DFT results

With rev-vdW-DF2 with HSE06 band edges, we obtain for Mg_i in 4H-carborundum (atoms exchanged with reservoirs of the pure elements) (remark: a lower state may be missing; not checked against measurements) a formation energy with Fermi level in mid gap of 5.28 eV and a most stable charge with Fermi level in mid gap of 2 e. Calculations on C_Be in alpha-beryllium monoxide (atoms exchanged with reservoirs of the pure elements) with HSE06 (remark: not checked against measurements) yield a formation energy with Fermi level in mid gap of 9.78 eV, a most stable charge with Fermi level in mid gap of 2 e, a formation energy with Fermi level at valence band top (charge +2) of 0.21 eV, a formation energy with Fermi level at valence band top (charge 0) of 10.17 eV, a formation energy with Fermi level at valence band top (charge -2) of 21.92 eV and a formation energy with Fermi level at valence band top (charge -3) of 29.05 eV. With r²SCAN with HSE06 band edges, we obtain for Ta_i in corundum-type gallium sesquioxide (atoms exchanged with reservoirs of the pure elements) (remark: a lower state may be missing; an unsure finite-size correction; not checked against measurements) a formation energy with Fermi level in mid gap of -1.67 eV and a most stable charge with Fermi level in mid gap of 5 e. With HSE06, we obtain for Cr on Hf's site in HfO2 in Pca21 (with the pure elements as reservoirs) (remark: a hybrid suits this metal reservoir poorly; not checked against measurements) a formation energy with Fermi level in mid gap of 4.88 eV, a most stable charge with Fermi level in mid gap of -1 e, a formation energy with Fermi level at valence band top (charge +2) of 5.08 eV, a formation energy with Fermi level at valence band top (charge +1) of 5.29 eV, a formation energy with Fermi level at valence band top (charge 0) of 6.28 eV and a formation energy with Fermi level at valence band top (charge -1) of 7.92 eV. With r²SCAN with HSE06 band edges, we obtain for Li_i in B-ditantalum pentoxide in C2/c (atoms exchanged with reservoirs of the pure elements) (remark: a lower state may be missing; not checked against measurements) a formation energy with Fermi level in mid gap of -3.28 eV and a most stable charge with Fermi level in mid gap of 1 e. Calculations on Pd_Ga in wurtzite gallium mononitride in P6_3mc (atoms exchanged with reservoirs of the pure elements) with rev-vdW-DF2 with HSE06 band edges (remark: not checked against measurements) yield a formation energy with Fermi level in mid gap of 5.21 eV and a most stable charge with Fermi level in mid gap of 0.00 e. Calculations on La_As in monoclinic diarsenic triselenide in P2_1/c (at the 4e position coordinated by 3 Se atoms, mean bond length 2.42 Å, using elemental reservoirs) with rev-vdW-DF2 with HSE06 band edges (remark: not checked against measurements) yield a formation energy with Fermi level in mid gap of -4.00 eV and a most stable charge with Fermi level in mid gap of 0.00 e. Calculations on Na on Zr's site in ZrO2 in P42/nmc (with the pure elements as reservoirs) with HSE06 (remark: a hybrid suits this metal reservoir poorly; not checked against measurements) yield a formation energy with Fermi level in mid gap of 7.14 eV, a most stable charge with Fermi level in mid gap of -3 e, a formation energy with Fermi level at valence band top (charge -1) of 12.45 eV and a formation energy with Fermi level at valence band top (charge -3) of 15.75 eV. With rev-vdW-DF2 with HSE06 band edges, we obtain for B_W in 2H-tungsten(IV) selenide (atoms exchanged with reservoirs of the pure elements) (remark: not checked against measurements) a formation energy with Fermi level in mid gap of 4.63 eV and a most stable charge with Fermi level in mid gap of -1 e. With r²SCAN with HSE06 band edges, we obtain for N_i in cubic diindium trioxide (atoms exchanged with reservoirs of the pure elements) (remark: a lower state may be missing; not checked against measurements) a formation energy with Fermi level in mid gap of 3.09 eV and a most stable charge with Fermi level in mid gap of 2 e. With HSE06, we obtain for C_i in cubic aluminium antimonide (atoms exchanged with reservoirs of the pure elements) (remark: a lower state may be missing; not checked against measurements) a formation energy with Fermi level in mid gap of 4.38 eV, a most stable charge with Fermi level in mid gap of 0.00 e, a formation energy with Fermi level at valence band top (charge +1) of 4.16 eV, a formation energy with Fermi level at valence band top (charge 0) of 4.38 eV, a formation energy with Fermi level at valence band top (charge -1) of 5.38 eV and a formation energy with Fermi level at valence band top (charge -2) of 6.54 eV. Calculations on W_Ge in quartz-type germanium(IV) oxide (atoms exchanged with reservoirs of the pure elements) with rev-vdW-DF2 with HSE06 band edges (remark: not checked against measurements) yield a formation energy with Fermi level in mid gap of -1.44 eV and a most stable charge with Fermi level in mid gap of 2 e. Calculations on an Al-on-Bi substitution in rhombohedral Bi2Te3 (using elemental reference phases for the atomic chemical potentials) with rev-vdW-DF2 with HSE06 band edges (remark: not checked against measurements) yield a formation energy with Fermi level in mid gap of -0.09 eV and a most stable charge with Fermi level in mid gap of 0.00 e. With r²SCAN with HSE06 band edges, we obtain for Na_i in wurtzite zinc monoxide in P6_3mc (atoms exchanged with reservoirs of the pure elements) (remark: a lower state may be missing; not checked against measurements) a formation energy with Fermi level in mid gap of -0.14 eV and a most stable charge with Fermi level in mid gap of 1 e. With r²SCAN+rVV10 with HSE06 band edges, we obtain for Cl_As in cubic ordered In0.75Al0.25As in P-43m (ordered alloy, chemical potentials referenced to the elemental phases) (remark: not checked against measurements) a formation energy with Fermi level in mid gap of -0.39 eV and a most stable charge with Fermi level in mid gap of 2 e. Calculations on N_i in c-boron monophosphide (atoms exchanged with reservoirs of the pure elements) with HSE06 (remark: a lower state may be missing; not checked against measurements) yield a formation energy with Fermi level in mid gap of 3.80 eV, a most stable charge with Fermi level in mid gap of 1 e, a formation energy with Fermi level at valence band top (charge +1) of 2.82 eV and a formation energy with Fermi level at valence band top (charge -1) of 5.09 eV. Calculations on C_Te in cubic zinc telluride in F-43m (atoms exchanged with reservoirs of the pure elements) with rev-vdW-DF2 with HSE06 band edges (remark: not checked against measurements) yield a formation energy with Fermi level in mid gap of 3.34 eV and a most stable charge with Fermi level in mid gap of -2 e. With r²SCAN with HSE06 band edges, we obtain for interstitial Li in hexagonal La2O3 in P-3m1 (with the pure elements as reservoirs) (remark: a lower state may be missing; not checked against measurements) a formation energy with Fermi level in mid gap of -0.08 eV and a most stable charge with Fermi level in mid gap of 1 e. Calculations on La_Hf in hafnon (hafnium(IV) silicate) (atoms exchanged with reservoirs of the pure elements) with rev-vdW-DF2 with HSE06 band edges (remark: not checked against measurements) yield a formation energy with Fermi level in mid gap of 1.93 eV and a most stable charge with Fermi level in mid gap of -1 e. Calculations on B_i in orthorhombic silicon carbodiimide nitride in Aea2 (atoms exchanged with reservoirs of the pure elements) with HSE06 (remark: a lower state may be missing; not checked against measurements) yield a formation energy with Fermi level in mid gap of 2.88 eV, a most stable charge with Fermi level in mid gap of 1 e, a formation energy with Fermi level at valence band top (charge +3) of -2.30 eV, a formation energy with Fermi level at valence band top (charge +1) of -0.03 eV, a formation energy with Fermi level at valence band top (charge 0) of 2.92 eV and a formation energy with Fermi level at valence band top (charge -1) of 6.31 eV. With HSE06, we obtain for Sn_Li in LiNbO3-type lithium metatantalate (atoms exchanged with reservoirs of the pure elements) (remark: not checked against measurements) a formation energy with Fermi level in mid gap of 1.19 eV, a most stable charge with Fermi level in mid gap of 3 e, a formation energy with Fermi level at valence band top (charge +3) of -7.04 eV and a formation energy with Fermi level at valence band top (charge +1) of 1.11 eV. Calculations on La_Zn in rhombohedral IGZO in R3m (atoms exchanged with reservoirs of the pure elements) with r²SCAN with HSE06 band edges (remark: not checked against measurements) yield a formation energy with Fermi level in mid gap of -4.47 eV and a most stable charge with Fermi level in mid gap of 1 e. Calculations on Ta_Al in zinc blende aluminium arsenide in F-43m (atoms exchanged with reservoirs of the pure elements) with rev-vdW-DF2 with HSE06 band edges (remark: not checked against measurements) yield a formation energy with Fermi level in mid gap of 3.02 eV and a most stable charge with Fermi level in mid gap of 1 e. Calculations on Ta_i in monoclinic ordered Ga0.125Al0.875N in Cm (ordered alloy, chemical potentials referenced to the elemental phases) with rev-vdW-DF2 with HSE06 band edges (remark: a lower state may be missing; an unsure finite-size correction; not checked against measurements) yield a formation energy with Fermi level in mid gap of 9.64 eV and a most stable charge with Fermi level in mid gap of 3 e.